Formula	System	Theory	Remark	Result
am-SiO2 with a surface OH concentration of 4.1 per nm²	surface O atom (bonded to Si, and to C of the adsorbate; 2.2 Å below the adsorbate-free surface's top heavy atom) beside reacted benzaldehyde (inserted into a surface Si-O bond), 0.69 nm⁻² coverage	r2SCAN ΔSCF on r2SCAN+rVV10 geometries	its lab check passed, but had no case like this; one small patch, and a learned potential made the glass; the surface is metastable, as it has a lower form; other products may be lower	core-level O 1s binding energy (from the vacuum level of the adsorbate-free surface, calibrated to one measured line) 538.12 eV; core-level O 1s binding-energy shift (relative to the substrate's own line) -0.09 eV; initial-state part of the O 1s shift (relative to the substrate's own line) 0.21 eV; final-state (screening) part of the O 1s shift (relative to the substrate's own line) -0.30 eV
bare monoclinic-phase HfO2 (001) substrate	O atom (in CH3O; bonded to C, and to Hf of the surface; accepting an H bond from O) of reacted MeOH (split into CH3O (on Hf) and H (on O)), 0.95 nm⁻² coverage	HSE06 ΔSCF on r2SCAN+rVV10 geometries	its lab check passed, but had no case like this; the surface is metastable, as it has a lower form; other products may be lower	core-level O 1s binding energy (from the vacuum level of the adsorbate-free surface, calibrated to one measured line) 536.94 eV; core-level O 1s binding-energy shift (relative to the substrate's own line) 0.89 eV